{"compound": "interstitial O atom beneath the Ru(10-10) surface", "system": "oxygen overlayer of 14.4 atoms/nm² (10 per cell), most loosely bound atom at its most stable interstitial site 2.15–4.3 Å deep, others left adsorbed", "method": "r²SCAN+rVV10 on rescaled rev-vdW-DF2 geometries", "remark": "the same calculation in rev-vdW-DF2 missed its lab check on pure metals; reference state: metastable, as a structure with a displaced host atom lies lower", "energy relative to adsorbed O [eV]": 0.90}